First-principles data

[LDA on PBEsol geometries] nickel silicide NiSi2 (space group Fm-3m), randomly placed Cl atoms on Si sites, defect-to-lattice-site ratio 2.9:100, corresponding to 4% of the silicon positions (remark: many defects may have changed form on relaxing): DOS at E_F = 0.29 states/(eV atom)
[LDA on PBEsol geometries] Ta48Ti12N40 in amorphous form, melt-and-quench method (remark: one sample is partly crystalline; a learned potential made the glass): density of states at the Fermi energy N(E_F) = 0.45 states/(eV atom)
[r²SCAN on PBEsol geometries] W (space group Im-3m), randomly placed In atoms on W sites, 12.0 defects per 100 lattice sites: DOS at E_F = 0.41 states/(eV atom)
[RPBE on rescaled r²SCAN geometries] tantalum silicide TaSi2 (space group P6_222), free-standing 0.83 nm diameter [2-1-10] nanowire, wire stoichiometry Ta6Si12, 18 atoms in the 1D unit cell (remark: partly reconstructed from the ideal cut): DOS at E_F = 0.328 states/(eV atom)